Simulation summary

[DFT-PBEsol] trigonal Ga2HfN2V3 in No. 156, P(N) center (next to 3 Hf and 3 V), substitution level 1/8: density of states within about 0.4 eV of the Fermi level = 0.660 states/eV per atom
[DFT-HSE06] Ta3WRu2, (101) film, about 9 Å thick ({310} on the underlying cubic axes): work function = 4.3 eV
[AM05] cubic MnRuSnTi in No. 216: density of states within about 0.4 eV of the Fermi level = 0.811 states/eV per atom, spin polarisation near the Fermi level = -70.23 %, largest spin moment on one atom = 1.065 μB
[DFT-PBEsol] tetragonal Au4Sc(001) surface in No. 87, film thickness 6.0 Å (remark: doubtful): density of states within about 0.2 eV of the Fermi level = 0.387 states/eV per atom
[mBEEF] orthorhombic ordered Sr0.5Ca0.5Se1.5S0.5 in No. 39: formation energy = -1.5 eV per atom
[DFT-PBEsol] tetragonal AuNi2Pt3(110) surface in No. 123, film thickness 3.9 Å: work function = 5.6 eV
[AM05] monoclinic AuBi6Pt in No. 12: density of states within about 0.4 eV of the Fermi level = 0.492 states/eV per atom
[DFT-PBEsol] tetragonal Al6Au2Ba2Si3 in No. 107, neutral v(Al) center (4-fold site), 26-atom supercell: density of states within about 0.4 eV of the Fermi level = 0.290 states/eV per atom
[DFT-r2SCAN] AlGaSe3, isolated sheet: ionization energy = 6.4 eV
[optB88-vdW] cubic CaIn5O8 in No. 216, Pb(In) center (4-fold site), substitution level 1/20 (remark: doubtful: it includes the strain energy of another functional's geometry): substitution energy = 0.0 eV
[DFT (LDA)] Ta4NiP in P4/mcc (remark: doubtful: it includes the strain energy of another functional's geometry): formation energy = -0.5 eV per atom
[DFT-HSE06] hexagonal Cu4Si2Ti3(10-10) surface in No. 189, film thickness 15.7 Å: work function = 3.6 eV